tetragonal Sc₅NiAg₄ in P4/mmm by DFT (LDA) → near-Fermi-level density of states (DOS, window half-width ≈ 0.2 eV) 0.857 states/eV per atom
UTcC2 in Pnma, (001) surface, 16.4 Å film by hybrid DFT (HSE06) → workfunction 4.82 eV